DFT results

Ge<sub>3</sub>Sb<sub>6</sub>SeS<sub>2</sub>Te<sub>9</sub>, 2D form by DFT-HSE06 (remark: doubtful) => ionization energy 5.11 eV